Relaxed structures from a DFT study of these cases:
- an O vacancy with 2 N in place of 2 O beside it near the interface of amorphous ZrO2 on amorphous Al2O3
- an O vacancy near the interface of amorphous ZrO2 on amorphous Al2O3

They can include metastable forms and reference structures, such as a clean host or a free molecule. Learned potentials proposed many of the starting structures, and made any amorphous part.

A periodic cell (Al52N2O155Zr40), relaxed in r2SCAN:
249
Lattice="11 0 0 0 11 0 0 0 23.5601" pbc="T T T"
O 0.689 4.501 0.129
Al 3.256 7.127 0.079
Zr 0.005 6.549 0.151
Zr 4.605 2.255 0.419
Zr 1.102 9.453 0.37
O 9.594 3.085 0.52
O 3.701 5.401 0.542
O 7.066 7.252 0.487
O 2.301 0.139 0.564
Zr 8.112 1.779 0.843
O 10.087 8.274 1.05
Zr 4.474 9.975 1.036
Zr 8.026 8.9 1.086
O 1.657 7.537 1.253
O 4.365 7.761 1.403
O 8.588 10.922 1.426
O 7.421 4.98 1.584
O 0.839 1.93 1.656
O 6.299 9.808 1.768
Zr 5.339 5.781 1.858
O 4.322 1.07 1.982
O 4.984 3.659 1.992
Zr 10.991 3.794 2.15
O 10.222 5.853 2.1
O 0.768 9.784 2.386
O 6.948 1.593 2.607
O 3.335 9.857 2.705
Zr 2.07 0.576 2.755
O 1.622 4.303 3.037
Zr 10.659 8.015 3.048
O 8.492 8.926 3.123
Zr 2.982 7.917 3.246
O 6.639 6.715 3.344
Zr 8.262 5.331 3.401
O 3.945 6.128 3.368
Zr 7.418 10.755 3.472
Zr 5.169 2.366 3.577
O 9.477 3.59 3.563
O 1.275 7.022 3.879
O 3.313 1.525 4.13
O 9.063 0.736 4.19
O 6.916 3.898 4.195
O 0.952 0.737 4.434
O 9.388 6.931 4.37
O 6.024 9.558 4.457
Zr 2.636 4.993 4.586
O 4.373 3.883 4.681
Zr 7.455 7.933 4.878
O 10.898 8.933 4.949
Zr 8.355 2.496 5.015
O 6.461 1.433 5.166
O 3.411 8.389 5.167
Zr 10.394 10.807 5.509
O 1.783 3.377 5.603
O 7.509 5.944 5.633
O 8.444 9.676 5.619
Zr 5.797 4.752 5.945
Zr 2.314 1.391 5.958
Zr 10.837 7.132 6.07
Zr 4.769 9.454 6.145
O 1.56 5.896 6.154
O 10.04 1.953 6.272
O 10.172 5.118 6.26
O 4.115 0.431 6.392
O 4.128 5.913 6.382
O 7.683 3.446 6.701
O 6.476 8.296 6.651
O 1.259 10.842 6.731
O 4.868 3.307 7.197
Zr 0.729 4.093 7.181
Zr 5.804 1.473 7.385
Zr 8.49 5.252 7.504
O 9.298 7.312 7.475
O 1.065 8.068 7.466
O 7.791 0.792 7.627
Zr 2.854 6.897 7.615
Zr 7.816 9.662 7.596
O 9.917 10.438 7.572
O 1.649 2.308 7.9
O 6.424 5.383 7.919
O 5.831 10.372 7.916
O 3.764 8.723 7.965
Zr 9.543 1.593 8.248
O 10.041 3.684 8.412
Zr 0.745 9.871 8.443
O 1.53 5.421 8.539
Zr 5.143 4.321 9.022
O 4.219 1.146 9.057
O 6.305 2.536 9.136
O 4.017 6.104 9.355
O 10.995 0.737 9.52
O 8.671 5.552 9.524
O 8.359 9.197 9.468
Zr 4.355 10.093 9.478
O 2.268 10.585 9.608
Zr 2.223 1.794 9.809
O 3.283 3.663 9.802
Zr 9.44 7.447 10.007
O 8.933 2.155 10.13
O 0.069 8.801 10.106
O 5.714 8.44 10.215
O 2.235 7.416 10.332
Zr 2.088 5.288 10.468
O 0.891 3.576 10.615
Zr 9.663 4.027 10.575
O 5.857 10.92 10.722
Zr 5.493 1.825 10.828
O 5.697 4.137 11.032
Zr 4.22 7.389 10.989
O 10.81 5.959 11.054
Zr 7.256 9.462 11.339
O 3.537 9.252 11.379
Zr 10.16 0.804 11.453
O 3.639 1.625 11.471
N 8.465 7.657 11.662
Zr 1.468 8.968 11.658
O 1.27 1.339 11.776
O 8.22 0.311 11.985
O 8.388 4.416 12.15
O 3.342 5.944 12.191
O 10.203 2.671 12.266
Al 0.906 3.093 12.375
Al 6.725 4.036 12.389
O 10.893 10.085 12.396
O 6.424 2.277 12.816
Al 10.857 6.224 12.833
Al 2.728 1.171 12.925
O 1.18 7.439 13.033
O 0.788 4.737 13.168
N 6.749 8.953 13.22
Al 7.829 7.436 13.367
Al 8.147 1.334 13.505
O 2.09 10.459 13.454
O 2.219 2.82 13.572
O 4.253 0.647 13.821
O 9.305 6.257 13.802
Al 2.846 6.595 13.82
O 9.798 0.741 13.932
O 6.725 4.761 13.977
O 3.591 8.223 14.136
Al 0.299 10.69 14.123
Al 8.528 4.612 14.216
Al 5.587 1.63 14.331
O 8.627 2.842 14.432
Al 3.588 10.025 14.453
O 4.476 5.952 14.617
O 6.977 0.574 14.653
Al 1.552 4.061 14.83
Al 6.803 9.811 14.807
O 6.876 7.166 15.047
O 0.821 1.195 15.143
Al 10.201 2.132 15.118
O 2.022 5.804 15.234
Al 4.991 7.612 15.184
Al 5.527 4.749 15.285
O 10.781 9.634 15.439
O 5.273 2.949 15.475
O 10.825 3.854 15.457
O 5.184 9.526 15.523
O 8.165 9.259 15.842
O 8.463 5.13 16.022
O 3.029 10.783 15.96
O 2.393 3.177 16.175
Al 8.18 7.443 16.244
Al 2.178 1.325 16.25
O 9.594 1.251 16.534
O 9.927 7.115 16.483
Al 10.232 5.188 16.629
Al 9.312 10.448 16.567
Al 0.043 8.469 16.736
O 4.35 7.384 16.847
Al 2.269 6.253 16.979
O 5.879 4.916 17.072
Al 4.354 10.333 17.167
O 5.245 0.812 17.288
Al 5.485 2.477 17.259
O 1.628 7.924 17.337
O 7.227 2.853 17.549
Al 7.655 4.632 17.536
O 0.722 5.506 17.516
Al 8.47 1.655 17.792
O 7.33 7.23 17.774
O 10.325 9.717 17.848
O 8.002 10.976 17.853
O 2.462 1.544 17.955
Al 2.534 3.386 17.965
O 3.191 5.189 18.065
Al 5.578 7.676 18.052
O 9.609 4.369 18.151
O 5.537 9.408 18.258
O 2.981 10.081 18.395
O 4.396 3.177 18.565
Al 4.897 4.995 18.631
Al 2.139 8.665 18.874
Al 6.927 10.211 18.975
O 1.166 3.551 19.139
Al 0.149 5.045 19.211
O 7.616 5.117 19.263
O 9.098 2.07 19.353
O 5.28 6.593 19.385
Al 2.665 0.506 19.458
Al 7.998 6.952 19.508
Al 10.679 10.387 19.453
O 9.727 6.855 19.682
O 0.84 0.641 19.759
Al 8.817 3.85 19.809
O 7.674 8.835 19.782
O 0.682 8.992 19.838
O 1.128 6.249 20.139
O 3.048 7.925 20.16
O 6.68 0.439 20.297
Al 0.98 2.318 20.398
O 5.341 4.426 20.443
O 2.734 2.002 20.48
Al 3.965 3.214 20.574
Al 0.011 7.554 20.6
O 9.43 10.799 20.596
Al 8.242 1.291 20.751
O 10.267 4.245 20.752
O 3.729 10.634 20.768
Al 2.684 6.311 20.995
O 7.846 3.067 21.108
Al 5.675 6.067 21.196
O 7.238 6.921 21.214
O 2.971 4.528 21.333
Al 3.94 8.88 21.392
Al 5.251 0.288 21.456
Al 7.217 8.658 21.475
O 5.048 2.225 21.598
O 5.638 9.357 21.724
Al 6.359 3.457 21.866
O 4.292 6.951 21.946
O 0.407 2.396 22.098
O 0.045 8.072 22.3
Al 9.489 10.621 22.348
O 8.418 0.998 22.515
Al 10.307 3.841 22.556
O 6.309 5.059 22.628
O 1.916 6.342 22.639
O 8.384 9.279 22.625
O 9.371 5.492 22.939
O 3.079 8.92 23.037
Al 2.453 4.541 23.102
O 0.029 10.954 23.085
O 5.083 0.355 23.23
O 2.724 2.769 23.421
Al 1.238 1.519 23.486
O 6.56 2.692 23.52
Al 7.705 5.704 23.511

A periodic cell (Al52N2O155Zr40, charge +4), relaxed in r2SCAN:
249
Lattice="11 0 0 0 11 0 0 0 23.5601" pbc="T T T"
O 6.512 2.684 0.012
O 7.051 7.55 0.047
O 0.6 4.52 0.118
Zr 10.909 6.566 0.107
Al 3.17 7.129 0.105
Zr 4.532 2.246 0.441
Zr 1.058 9.474 0.368
O 9.522 3.15 0.527
O 2.258 0.163 0.591
O 3.575 5.404 0.595
Zr 8.095 1.803 0.831
O 10.056 8.307 1.025
Zr 8.056 9.003 1.068
Zr 4.463 9.957 1.075
O 1.571 7.538 1.315
O 4.315 7.739 1.425
O 7.336 5.274 1.45
O 8.561 10.954 1.468
O 0.758 1.924 1.644
O 6.288 9.806 1.81
Zr 5.22 5.74 1.862
O 4.325 1.065 2.024
O 4.933 3.668 2.016
Zr 10.954 3.794 2.099
O 10.139 5.877 2.076
O 0.727 9.794 2.399
Zr 2.025 0.583 2.746
O 6.971 1.634 2.667
O 3.296 9.854 2.726
O 1.589 4.289 3.026
Zr 10.611 8.027 3.005
O 8.509 8.928 3.141
Zr 2.909 7.921 3.247
Zr 8.236 5.363 3.271
O 3.888 6.139 3.412
O 6.595 6.73 3.371
O 9.429 3.61 3.506
Zr 7.395 10.765 3.471
Zr 5.161 2.382 3.588
O 1.188 6.977 3.973
O 3.282 1.567 4.119
O 9.068 0.701 4.191
O 6.883 3.914 4.151
O 9.378 6.903 4.359
O 0.939 0.729 4.456
Zr 2.592 4.966 4.548
O 6.024 9.549 4.464
O 4.35 3.898 4.731
Zr 8.347 2.49 4.925
Zr 7.451 7.898 4.851
O 10.892 8.924 4.952
O 6.485 1.416 5.196
O 3.358 8.398 5.155
Zr 10.379 10.791 5.525
O 1.749 3.377 5.621
O 7.528 5.909 5.649
O 8.412 9.68 5.69
Zr 2.343 1.395 5.923
Zr 10.961 7.091 5.918
Zr 5.801 4.738 5.963
Zr 4.761 9.445 6.088
O 1.687 5.921 6.231
O 9.999 1.836 6.302
O 10.284 5.137 6.281
O 4.143 0.434 6.375
O 4.254 5.961 6.55
O 6.468 8.235 6.633
O 7.726 3.405 6.656
O 1.335 10.795 6.708
O 4.951 3.279 7.242
Zr 0.821 4.095 7.238
Zr 5.886 1.421 7.356
Zr 8.511 5.21 7.397
O 9.267 7.368 7.37
Zr 7.851 9.49 7.598
O 9.987 10.316 7.636
Zr 2.946 6.855 7.736
O 7.833 0.633 7.801
O 0.773 7.906 7.764
O 5.857 10.305 7.842
O 1.754 2.291 7.922
O 3.601 8.791 7.933
O 6.542 5.331 7.997
Zr 9.569 1.494 8.257
O 10.067 3.614 8.354
Zr 0.939 9.928 8.421
O 1.564 5.422 8.636
O 4.368 1.101 9.067
O 6.452 2.467 9.125
Zr 5.282 4.252 9.069
Zr 10.136 7.427 9.302
O 8.984 5.683 9.396
O 4.145 6.049 9.431
Zr 4.464 10.037 9.43
O 0.072 0.652 9.5
O 8.547 8.773 9.63
O 2.401 10.553 9.738
Zr 2.442 1.789 9.786
O 3.386 3.658 9.889
O 5.827 8.422 9.852
O 9.157 2.168 10.234
O 0.224 8.888 10.172
O 2.421 7.434 10.344
Zr 9.856 4.118 10.39
O 0.928 3.607 10.603
Zr 2.266 5.316 10.556
O 6.088 10.794 10.749
Zr 5.732 1.746 10.848
O 5.934 4.028 11.046
O 10.922 6.11 10.992
Zr 4.525 7.352 11.043
Zr 7.324 9.245 11.162
Zr 10.304 0.786 11.412
O 3.829 9.197 11.405
O 3.873 1.581 11.478
Zr 1.72 9.023 11.621
O 1.463 1.355 11.67
O 8.408 0.129 12.09
O 8.627 4.244 12.057
O 3.467 5.953 12.225
Al 1.127 3.04 12.315
N 6.457 7.575 12.256
Al 6.943 3.945 12.444
O 0.051 10.16 12.4
O 10.471 2.543 12.617
N 7.583 7.567 12.744
O 6.553 2.2 12.836
Al 0.111 6.278 12.774
Al 2.901 1.151 12.893
O 0.913 4.705 13.03
O 1.375 7.496 13.012
O 2.247 10.452 13.406
O 2.367 2.79 13.564
Al 9.669 3.953 13.589
Al 8.198 1.032 13.657
O 9.656 5.86 13.742
O 4.353 0.629 13.858
O 6.747 4.882 13.896
Al 3.027 6.652 13.856
Al 0.486 10.58 14.109
O 3.781 8.293 14.164
Al 5.638 1.677 14.322
Al 7.934 6.164 14.306
O 9.694 0.327 14.407
O 8.727 2.639 14.358
Al 3.714 10.054 14.512
O 4.552 6.056 14.724
Al 1.639 4.041 14.79
O 6.954 0.647 14.861
O 0.838 1.126 15.11
Al 10.23 1.998 15.222
O 10.794 3.811 15.194
O 2.083 5.783 15.173
O 6.908 7.319 15.237
Al 5.55 4.77 15.262
O 5.24 3.011 15.398
Al 5.066 7.704 15.36
O 0.029 9.436 15.357
O 5.258 9.572 15.72
O 8.383 5.232 15.912
O 8.142 9.56 16.019
O 2.968 10.735 15.968
Al 9.664 10.505 16.112
O 2.317 3.134 16.176
Al 2.172 1.299 16.259
Al 6.665 10.623 16.296
Al 10.101 5.289 16.524
O 9.775 7.229 16.486
Al 8.093 7.861 16.471
O 9.667 1.257 16.719
Al 0.045 8.428 16.79
O 5.269 0.757 16.967
O 5.875 4.97 17.031
Al 2.247 6.229 16.958
O 4.281 7.489 16.96
Al 5.473 2.482 17.16
Al 4.184 10.311 17.256
O 7.21 2.846 17.395
Al 7.643 4.633 17.441
O 0.632 5.519 17.367
O 1.605 7.877 17.383
O 10.314 9.832 17.691
Al 8.397 1.637 17.822
O 7.569 0.091 17.903
O 7.214 7.438 17.91
O 2.534 1.501 17.951
Al 2.559 3.354 17.962
O 9.526 4.396 18.034
O 3.16 5.156 18.034
Al 5.457 7.769 18.214
O 4.428 3.147 18.44
O 5.462 9.531 18.404
O 2.868 10.079 18.46
Al 4.893 4.97 18.6
Al 2.044 8.642 18.918
O 1.116 3.558 19.037
Al 0.094 5.05 19.105
O 7.522 5.126 19.172
Al 6.893 10.185 19.272
Al 10.608 10.448 19.338
O 8.945 2.143 19.366
O 5.174 6.575 19.439
Al 2.578 0.522 19.522
O 9.629 6.834 19.641
Al 7.892 6.955 19.575
O 0.757 0.699 19.729
Al 8.722 3.915 19.789
O 0.531 9.005 19.765
O 1.056 6.274 20.063
O 7.544 8.771 20.052
O 2.949 7.965 20.225
O 6.603 0.506 20.449
Al 0.871 2.396 20.366
O 5.252 4.382 20.429
O 2.644 2.064 20.459
O 9.32 10.851 20.462
Al 10.9 7.559 20.557
Al 3.867 3.243 20.694
O 10.239 4.226 20.67
Al 8.163 1.388 20.794
O 3.647 10.665 20.83
Al 2.57 6.34 21.01
O 7.795 3.18 21.176
Al 5.516 6.022 21.207
O 7.177 6.733 21.271
O 2.873 4.566 21.366
Al 5.176 0.276 21.541
Al 3.859 8.893 21.454
O 4.939 2.252 21.706
Al 7.112 8.476 21.814
O 5.55 9.345 21.812
Al 6.28 3.465 21.934
O 4.19 6.956 21.983
O 0.337 2.432 22.087
Al 9.509 10.667 22.213
O 10.963 8.075 22.256
O 8.503 1.08 22.51
Al 10.212 3.861 22.516
O 8.392 9.409 22.631
O 6.082 5.055 22.701
O 1.818 6.371 22.656
O 9.292 5.524 22.865
O 0.042 10.959 22.996
Al 2.357 4.551 23.126
O 2.998 8.924 23.093
O 5.048 0.358 23.296
Al 7.573 5.875 23.268
O 2.653 2.78 23.436
Al 1.179 1.526 23.46

A periodic cell (Al52N2O155Zr40, charge +3, net moment 1 μB), relaxed in r2SCAN:
249
Lattice="11 0 0 0 11 0 0 0 23.5601" pbc="T T T"
O 0.657 4.502 0.13
Zr 10.966 6.546 0.135
Al 3.251 7.126 0.088
Zr 4.583 2.246 0.43
Zr 1.069 9.453 0.36
O 9.561 3.084 0.518
O 6.985 7.244 0.509
O 2.277 0.138 0.571
O 3.681 5.407 0.568
Zr 8.088 1.769 0.844
O 10.024 8.269 1.014
Zr 7.972 8.895 1.065
Zr 4.434 9.989 1.063
O 1.571 7.532 1.325
O 4.306 7.77 1.445
O 8.527 10.905 1.423
O 0.799 1.927 1.641
O 7.377 4.987 1.575
O 6.258 9.797 1.787
Zr 5.304 5.799 1.879
O 4.319 1.062 2
O 4.947 3.668 2.015
Zr 10.948 3.778 2.125
O 10.173 5.847 2.09
O 0.721 9.781 2.38
O 6.944 1.614 2.649
Zr 2.033 0.591 2.741
O 3.289 9.866 2.741
O 1.59 4.285 3.025
Zr 10.593 8.014 2.988
O 8.466 8.89 3.114
Zr 2.903 7.927 3.245
Zr 8.244 5.31 3.362
O 3.885 6.154 3.399
O 6.6 6.696 3.384
O 9.438 3.58 3.544
Zr 7.377 10.736 3.458
Zr 5.153 2.403 3.586
O 1.183 6.974 3.976
O 9.059 0.703 4.104
O 3.266 1.608 4.1
O 6.866 3.893 4.186
O 0.916 0.773 4.411
O 9.37 6.904 4.356
O 5.966 9.542 4.443
Zr 2.577 4.984 4.547
O 4.346 3.939 4.736
Zr 8.296 2.444 4.943
Zr 7.444 7.899 4.861
O 10.864 8.932 4.909
O 6.452 1.406 5.197
O 3.338 8.386 5.175
Zr 10.36 10.803 5.454
O 1.72 3.42 5.637
O 8.357 9.737 5.595
O 7.518 5.914 5.65
Zr 2.307 1.435 5.91
Zr 10.956 7.116 5.915
Zr 5.806 4.737 5.977
Zr 4.718 9.477 6.077
O 9.925 1.804 6.231
O 1.699 5.944 6.244
O 10.3 5.166 6.289
O 4.103 0.466 6.366
O 6.408 8.273 6.612
O 1.292 10.828 6.641
O 7.709 3.448 6.652
O 4.281 5.965 6.667
O 4.934 3.307 7.228
Zr 0.815 4.113 7.298
O 9.149 7.46 7.289
Zr 8.547 5.221 7.397
Zr 5.78 1.431 7.452
Zr 7.779 9.567 7.528
O 9.968 10.336 7.583
O 0.724 7.943 7.697
O 7.75 0.677 7.759
Zr 2.887 6.881 7.755
O 1.687 2.268 7.88
O 5.761 10.304 7.895
O 3.393 8.878 7.964
O 6.617 5.337 8.088
Zr 9.562 1.445 8.193
O 10.036 3.538 8.301
Zr 0.97 9.934 8.366
O 1.535 5.472 8.672
Zr 5.204 4.327 9.043
O 4.178 1.118 9.074
O 6.268 2.511 9.222
O 9.351 5.703 9.296
Zr 9.915 7.646 9.269
O 0.054 0.713 9.513
O 4.079 6.098 9.463
O 8.395 8.97 9.482
Zr 4.311 10.087 9.487
Zr 2.188 1.779 9.838
O 3.323 3.607 9.774
O 2.276 10.582 9.844
O 5.632 8.489 9.982
O 0.209 8.952 10.049
O 8.928 2.103 10.068
O 0.871 3.456 10.379
Zr 9.674 3.909 10.379
O 2.275 7.366 10.445
Zr 2.261 5.185 10.563
O 5.755 10.929 10.821
Zr 5.388 1.891 10.933
O 5.508 4.121 11.125
Zr 4.347 7.378 11.093
Zr 7.168 9.537 11.099
Zr 10.134 0.81 11.464
O 8.094 4.862 11.546
O 9.762 7.178 11.463
O 3.658 9.201 11.482
O 3.515 1.685 11.574
Zr 1.56 9.05 11.627
O 8.254 0.166 11.91
O 1.126 1.467 11.925
O 0.622 5.091 12.069
O 10.034 2.876 12.182
Al 0.75 3.256 12.232
Al 8.326 6.481 12.247
Al 6.737 4.037 12.325
O 3.404 5.918 12.261
N 6.975 7.731 12.337
O 10.889 10.082 12.341
O 6.738 2.281 12.524
Al 10.852 6.515 12.725
N 6.883 8.892 13.04
Al 2.585 1.346 13.056
O 1.24 7.52 13.076
Al 7.994 1.287 13.44
O 2.058 10.48 13.387
O 1.99 3.207 13.507
O 9.381 5.947 13.64
O 9.783 0.816 13.803
Al 2.828 6.594 13.826
O 6.83 4.794 13.925
O 4.042 0.814 14.032
Al 0.272 10.703 14.04
O 3.537 8.211 14.183
O 6.898 0.357 14.528
O 8.564 2.813 14.457
Al 8.554 4.561 14.466
Al 3.463 10.034 14.451
O 4.436 5.934 14.728
Al 6.8 9.479 14.841
Al 5.416 1.22 15.031
O 0.875 1.271 14.995
Al 10.179 2.143 15.024
Al 1.556 4.033 15.034
Al 5.569 4.736 15.232
O 1.944 5.78 15.199
O 10.749 3.96 15.333
Al 4.819 7.609 15.32
O 6.588 7.568 15.327
O 5.38 2.974 15.441
O 5.072 9.64 15.43
O 10.794 9.729 15.422
O 8.238 9.279 15.86
O 2.849 10.644 16.01
O 8.389 5.284 16.076
O 2.391 3.091 16.228
Al 8.132 7.478 16.237
Al 2.111 1.237 16.286
O 9.927 7.161 16.4
O 9.66 1.3 16.498
Al 9.32 10.501 16.554
Al 10.215 5.31 16.655
Al 0.034 8.528 16.703
O 5.15 0.925 16.825
Al 2.277 6.287 17.001
O 4.195 7.459 16.977
O 5.857 4.89 17.087
Al 4.298 10.316 17.12
Al 5.516 2.625 17.244
O 1.588 7.945 17.335
O 0.722 5.515 17.506
O 7.261 2.89 17.567
Al 7.635 4.71 17.613
O 8 0.067 17.818
Al 8.548 1.728 17.783
O 7.354 7.183 17.815
O 10.317 9.758 17.835
O 2.464 1.478 17.976
Al 2.551 3.323 18.019
O 9.57 4.414 18.122
O 3.17 5.149 18.05
Al 5.598 7.713 18.051
O 5.613 9.491 18.127
O 3.054 10.075 18.45
O 4.401 3.137 18.557
Al 4.86 5.012 18.652
Al 2.152 8.665 18.869
Al 6.992 10.227 18.96
O 1.128 3.531 19.109
Al 0.151 5.052 19.219
O 7.606 5.118 19.342
O 9.136 2.094 19.369
O 5.275 6.622 19.379
Al 2.642 0.489 19.517
Al 8.005 6.951 19.546
Al 10.67 10.385 19.457
O 9.738 6.853 19.675
O 0.824 0.637 19.786
Al 8.811 3.858 19.838
O 7.663 8.834 19.771
O 0.684 8.997 19.82
O 1.133 6.248 20.14
O 3.031 7.931 20.183
O 6.659 0.453 20.264
Al 0.938 2.325 20.4
O 5.283 4.443 20.427
O 2.705 2.032 20.469
Al 3.934 3.23 20.635
Al 0.019 7.563 20.591
O 9.399 10.792 20.582
Al 8.233 1.295 20.745
O 10.271 4.257 20.751
O 3.686 10.654 20.827
Al 2.668 6.322 21.028
O 7.832 3.058 21.113
Al 5.659 6.077 21.193
O 7.224 6.939 21.237
O 2.936 4.538 21.369
Al 3.909 8.889 21.417
Al 5.241 0.285 21.468
Al 7.189 8.674 21.465
O 5.033 2.228 21.615
O 5.614 9.373 21.7
Al 6.352 3.446 21.884
O 4.277 6.956 21.967
O 0.377 2.396 22.1
O 0.04 8.082 22.293
Al 9.464 10.616 22.34
O 8.389 0.991 22.511
Al 10.281 3.839 22.556
O 6.287 5.054 22.606
O 8.353 9.277 22.619
O 1.895 6.359 22.674
O 9.334 5.493 22.934
Al 2.427 4.543 23.132
O 3.051 8.913 23.067
O 0.004 10.952 23.081
O 5.071 0.349 23.245
O 2.703 2.767 23.433
Al 1.213 1.516 23.476
O 6.537 2.696 23.543
Al 7.663 5.717 23.497
